DFT results

According to r2SCAN on r2SCAN+rVV10 geometries, a free-standing (011) slab of polar orthorhombic (Pca21) Hf0.5Zr0.5O2 with 3 cation layers (polar c axis, alternating Hf/Zr layers, bare surfaces named for the polarization before relaxation) (remark: not checked against measurements) has a bulk energy of the parent phase with respect to monoclinic P21/c bulk of 54.6 meV per cation.

At the r2SCAN on r2SCAN+rVV10 geometries level, a free-standing (100) slab of tetragonal (P42/nmc) HfO2 with 8 cation layers (indexing cell 3.6 Å × 3.6 Å × 5.2 Å, NH3 uptake of 1 per 37 Å² per side) (remark: not checked against measurements) shows a bulk energy of the parent phase with respect to monoclinic P21/c bulk of 147.5 meV per cation.

At the r2SCAN+rVV10 level, a free-standing (011) slab of polar orthorhombic (Pca21) ZrO2 with 8 cation layers (polar axis along c, 4 H2O adsorbed on each surface per 38 Å² cell) (remark: not checked against measurements) shows a bulk energy of the parent phase with respect to monoclinic P21/c bulk of 34.8 meV per cation.